At the r²SCAN level, TaNbIn in I4mm shows a mean atoms-in-molecules (AIM) basin volume for Ta of 19.1 Å3, a mean atoms-in-molecules (AIM) basin volume for Nb of 17.7 Å3 and a mean atoms-in-molecules (AIM) basin volume for In of 21.0 Å3.

At the r²SCAN level, Zr3CoGa3 in C2/m shows a mean atoms-in-molecules (AIM) basin volume for Zr of 16.1 Å3, a mean atoms-in-molecules (AIM) basin volume for Co of 15.7 Å3 and a mean atoms-in-molecules (AIM) basin volume for Ga of 20.5 Å3.

According to r²SCAN, CaSO$_{3}$ in P2$_{1}$/m has a mean atoms-in-molecules (AIM) basin volume for Ca of 12.0 Å3, a mean atoms-in-molecules (AIM) basin volume for S of 9.3 Å3 and a mean atoms-in-molecules (AIM) basin volume for O of 13.8 Å3.

According to r²SCAN, Ti$_{4}$Cr$_{2}$Si$_{5}$ in Ibam has a mean atoms-in-molecules (AIM) basin volume for Ti of 10.3 Å3, a mean atoms-in-molecules (AIM) basin volume for Cr of 11.2 Å3 and a mean atoms-in-molecules (AIM) basin volume for Si of 17.7 Å3.

At the r²SCAN level, MgNiCu$_{4}$Zn$_{2}$ in P4/mmm shows a mean atoms-in-molecules (AIM) basin volume for Mg of 5.2 Å3, a mean atoms-in-molecules (AIM) basin volume for Ni of 12.2 Å3, a mean atoms-in-molecules (AIM) basin volume for Cu of 13.9 Å3 and a mean atoms-in-molecules (AIM) basin volume for Zn of 13.6 Å3.

According to r²SCAN, Sr$_{10}$MgRu$_{4}$O$_{20}$ in I4/m has a mean atoms-in-molecules (AIM) basin volume for Sr of 16.4 Å3, a mean atoms-in-molecules (AIM) basin volume for Mg of 4.3 Å3, a mean atoms-in-molecules (AIM) basin volume for Ru of 9.8 Å3 and a mean atoms-in-molecules (AIM) basin volume for O of 13.6 Å3.

According to r²SCAN, HfP2O7 in Pnnm has a mean atoms-in-molecules (AIM) basin volume for Hf of 9.8 Å3, a mean atoms-in-molecules (AIM) basin volume for P of 2.7 Å3 and a mean atoms-in-molecules (AIM) basin volume for O of 17.4 Å3.

According to r2SCAN+rVV10, C$_{9}$H$_{14}$ClNO$_{6}$ in C2/c has a mean atoms-in-molecules (AIM) basin volume for C of 8.3 Å3, a mean atoms-in-molecules (AIM) basin volume for H of 3.8 Å3, a mean atoms-in-molecules (AIM) basin volume for O of 17.5 Å3, a mean atoms-in-molecules (AIM) basin volume for N of 12.4 Å3 and a mean atoms-in-molecules (AIM) basin volume for Cl of 31.1 Å3.

According to r²SCAN, LaNi2Ga2 in I4/mmm has a mean atoms-in-molecules (AIM) basin volume for La of 21.8 Å3, a mean atoms-in-molecules (AIM) basin volume for Ni of 15.7 Å3 and a mean atoms-in-molecules (AIM) basin volume for Ga of 17.5 Å3.

According to r²SCAN, Ca5V3O13 in P63/m has a mean atoms-in-molecules (AIM) basin volume for Ca of 12.2 Å3, a mean atoms-in-molecules (AIM) basin volume for V of 7.4 Å3 and a mean atoms-in-molecules (AIM) basin volume for O of 16.0 Å3.

According to r²SCAN, Ra2ScReO6 in Fm-3m has a mean atoms-in-molecules (AIM) basin volume for Ra of 23.5 Å3, a mean atoms-in-molecules (AIM) basin volume for Sc of 8.6 Å3, a mean atoms-in-molecules (AIM) basin volume for Re of 10.2 Å3 and a mean atoms-in-molecules (AIM) basin volume for O of 12.6 Å3.

At the r²SCAN level, CsIn$_{3}$ in I$\bar{4}$m2 shows a mean atoms-in-molecules (AIM) basin volume for Cs of 40.8 Å3 and a mean atoms-in-molecules (AIM) basin volume for In of 34.1 Å3.

At the r²SCAN level, BaTa$_{2}$O$_{3}$(PO$_{4}$)$_{2}$ in R$\bar{3}$m shows a mean atoms-in-molecules (AIM) basin volume for Ba of 25.1 Å3, a mean atoms-in-molecules (AIM) basin volume for Ta of 9.0 Å3, a mean atoms-in-molecules (AIM) basin volume for P of 2.8 Å3 and a mean atoms-in-molecules (AIM) basin volume for O of 16.3 Å3.

At the r2SCAN+rVV10 level, Li$_{3}$NpPu$_{2}$Te$_{6}$ in C2/m shows a mean atoms-in-molecules (AIM) basin volume for Li of 4.4 Å3, a mean atoms-in-molecules (AIM) basin volume for Np of 23.4 Å3, a mean atoms-in-molecules (AIM) basin volume for Pu of 23.0 Å3 and a mean atoms-in-molecules (AIM) basin volume for Te of 45.7 Å3.

According to r2SCAN+rVV10, Ba$_{3}$S$_{4}$Br$_{2}$ in C2/c has a mean atoms-in-molecules (AIM) basin volume for Ba of 27.0 Å3, a mean atoms-in-molecules (AIM) basin volume for S of 28.5 Å3 and a mean atoms-in-molecules (AIM) basin volume for Br of 41.6 Å3.

At the r²SCAN level, Cs$_{2}$TlPaF$_{8}$ in I$\bar{4}$m2 shows a mean atoms-in-molecules (AIM) basin volume for Cs of 34.9 Å3, a mean atoms-in-molecules (AIM) basin volume for Tl of 31.5 Å3, a mean atoms-in-molecules (AIM) basin volume for Pa of 14.9 Å3 and a mean atoms-in-molecules (AIM) basin volume for F of 15.7 Å3.